Simulation summary

orthorhombic GaSI [No. 58] was studied in optB86b-vdW, where its E_f equals -0.56 eV atom⁻¹.
orthorhombic RbAg2I3 [No. 63] was studied in r2SCAN+rVV10, where its E_f equals -0.75 eV atom⁻¹.
rhombohedral Sr7Zr(BO3)6 [No. 148] was studied in DFT (r2SCAN), where its E_f equals -3.12 eV atom⁻¹.
Within DFT (r2SCAN), rhombohedral AgRhS2 [No. 160] is found to have an E_f of -0.43 eV atom⁻¹.
orthorhombic Ta2C [No. 60] was studied in DFT (r2SCAN), where its E_f equals -0.65 eV atom⁻¹. In the lab, Ta2C (P-3m1) shows a formation enthalpy of -210 kJ/mol (298.15 K).
Within HSE06+D3, Cu2BeGeTe4 [I-42m] is found to have an E_f of -0.18 eV atom⁻¹.
Al2Si2O7 [C2/c] was studied in DFT (r2SCAN), where its E_f equals -3.15 eV atom⁻¹. Experiment gives Al2Si2O7 (metakaolinite) a formation enthalpy of -3341 kJ/mol, or -3.1481 eV/atom (298 K).
Within revTPSS, tetragonal Mn2ZnGa [No. 123] is found to have an E_f of -0.14 eV atom⁻¹.
Within DFT (r2SCAN), monoclinic Al2O3 [No. 9] is found to have an E_f of -3.11 eV atom⁻¹. Measurements on Al2O3 (Cr2O3 type, R-3c) find a formation enthalpy of -1674 kJ/mol (298 K).
Within DFT (r2SCAN), rhombohedral MnPt4Cu3 [No. 166] is found to have an E_f of -0.29 eV atom⁻¹.
Within DFT (r2SCAN), orthorhombic Zn3CrN4 [No. 31] is found to have an E_f of -0.27 eV atom⁻¹.
tetragonal YCoC [No. 131] was studied in DFT (r2SCAN), where its E_f equals -0.37 eV atom⁻¹.
Within DFT (r2SCAN), tetragonal Ba3Ni2O6 [No. 139] is found to have an E_f of -2.05 eV atom⁻¹.
Within r2SCAN+rVV10, In2AsP [P-4m2] is found to have an E_f of -0.35 eV atom⁻¹.
rhombohedral AlSiS [No. 166] was studied in r2SCAN+rVV10, where its E_f equals -0.68 eV atom⁻¹.
quadruple perovskite SrCu3Ru4O12 was studied in DFT (r2SCAN), where its E_f equals -1.28 eV atom⁻¹.
Within DFT (r2SCAN), triclinic BaPt2As2 [No. 2] (no spin) is found to have an E_f of -0.86 eV atom⁻¹.
Within DFT (r2SCAN), orthorhombic Sm2Co3Ga9 [No. 63] is found to have an E_f of -0.45 eV atom⁻¹.
Within DFT (r2SCAN), tetragonal MnCo5Ga2 [No. 139] is found to have an E_f of -0.14 eV atom⁻¹.
AgZnGaTe3 [Cm] was studied in DFT (r2SCAN), where its E_f equals -0.40 eV atom⁻¹.
monoclinic Ti6CN3 [No. 11] was studied in DFT (r2SCAN), where its E_f equals -1.39 eV atom⁻¹.
Tl4Ni7(PO4)6 [Cm] was studied in r2SCAN+U+rVV10, where its E_f equals -1.92 eV atom⁻¹.
Within r2SCAN+rVV10, Ga2SiS [P-3m1] is found to have an E_f of -0.21 eV atom⁻¹.
Within DFT (r2SCAN), orthorhombic Zr2Ru5Si3 [No. 36] is found to have an E_f of -0.74 eV atom⁻¹.
Within DFT (r2SCAN), triclinic AgGa2Te3I [No. 1] is found to have an E_f of -0.37 eV atom⁻¹.
tetragonal Ag2HgGeSe4 [No. 82] was studied in r2SCAN+rVV10, where its E_f equals -0.23 eV atom⁻¹.
monoclinic Fe8Co2Ge [No. 12] was studied in DFT (r2SCAN), where its E_f equals -0.09 eV atom⁻¹.
MnVO4 [Cmcm] was studied in r2SCAN+U, where its E_f equals -2.18 eV atom⁻¹.
Within DFT (r2SCAN), hexagonal TaNiP [No. 189] is found to have an E_f of -0.74 eV atom⁻¹.
Within DFT (r2SCAN), tetragonal MnNi3 [No. 139] is found to have an E_f of -0.17 eV atom⁻¹.
hexagonal Ni2Mo3O8 [No. 186] was studied in r2SCAN+U, where its E_f equals -1.67 eV atom⁻¹.
trigonal Ti3NbAl2 [No. 164] was studied in DFT-PBEsol, where its E_f equals -0.32 eV atom⁻¹.